DFT results

formula	method	remark	result	experiment
InAs/AlSb (substrate: GaSb(001))	HSE06 + spin-orbit coupling	-	conduction band offset of the second layer with respect to the first layer 1.389 eV; valence band offset of the first layer with respect to the second layer -0.195 eV; theoretical band gap E_g of the first layer 0.263 eV; theoretical band gap E_g of the second layer 1.456 eV	the interface of AlSb with InAs: conduction band offset = 1.36 eV (in size, 298 K), valence band offset = 0.13 eV (in size)
Hf/Ga2AsP(001) stack	r²SCAN	-	interfacial energy -0.98 J/m2	-
BaO(100) deposited on cubic ZrO2(110)	r²SCAN+rVV10	-	interface separation energy 1.42 J/m2; minimum distance across the interface d_min 2.04 Å; interface dipole (ID) -2.04 eV	-
Pd2As on AlGaN2(10-10)	r²SCAN	-	interfacial energy 1.79 J/m2	-
CrB-structured VB(111)–Sr(001) interface	r²SCAN+rVV10	-	work of interfacial separation per unit area 1.99 J/m2; effective work of adhesion min(W_sep, 2γ_metal) 0.84 J/m2; contact angle 0 degrees; interfacial separation 2.22 Å	-
PtGa2/3C-SiC(110) stack	r²SCAN	-	interfacial energy 1.98 J/m2	-
Cu3Al(100) on a cubic GaN(110) substrate	r²SCAN+rVV10 with HSE06 band edges	this method failed a lab check: a barrier's change between two metals on one substrate	electron injection barrier 1.13 eV; hole injection barrier 1.87 eV	-
orthorhombic SrZrO3(010) deposited on Rh(100)	r²SCAN+rVV10	an idealized interface; this method failed its lab check	inverse areal capacitance of the interface with ions held fixed -1.9 m²/F; clamped-ion equivalent oxide thickness change ΔEOT -0.7 Å	-
P-4m2 InGaP2(100) [zincblende (110)] on F-43m CdS(110)	r²SCAN+rVV10 with dielectric-dependent hybrid r²SCAN band edges	not checked against measurements	valence band offset of the film with respect to the substrate 1.22 eV; conduction band offset of the film with respect to the substrate 0.51 eV	-
Au(111) deposited on SiO2(101) (P41212)	r²SCAN+rVV10	-	minimum distance across the interface d_min 2.28 Å; interface dipole (ID) -2.40 eV	-
ScAg/AlN(000-1) stack	r²SCAN	-	interfacial energy 0.89 J/m2	-
a-Tm0.5Zn0.5O0.91N0.23/4H-SiC heterojunction	dielectric-dependent PBE0	a learned potential made the glass; 4f levels left out	theoretical electronic band gap of the insulating layer 3.319 eV	-
MgS1−xTex (x = 0.625)/CdSe (substrate: GaSb(001))	HSE06 + spin-orbit coupling	-	conduction band offset of the second layer with respect to the first layer -1.503 eV; valence band offset of the first layer with respect to the second layer 0.123 eV; theoretical band gap E_g of the first layer 2.769 eV; theoretical band gap E_g of the second layer 1.388 eV	-
Pm-3m HfIr3(110) on Fd-3m La2Hf2O7(110)	r²SCAN+rVV10 with HSE06 band edges	this method failed a lab check: a barrier's change between two metals on one substrate	electron injection barrier 2.22 eV; hole injection barrier 3.68 eV	-
Ni3B/InP(100) stack	r²SCAN with HSE06 band edges	this method failed its lab check	electron injection barrier 0.40 eV; hole injection barrier 0.94 eV	-
ErPt2/c-BN(001) stack	r²SCAN	-	interfacial energy 3.09 J/m2	-